Simulation summary

Within GGA-PBEsol, Hf3ZrO8 (P-42m) (remark: doubtful: the cell and its end members may not have kept one structure) is found to have an energy of mixing from ZrO2 and HfO2 in the P4/nbm structure of 0.767 meV/atom.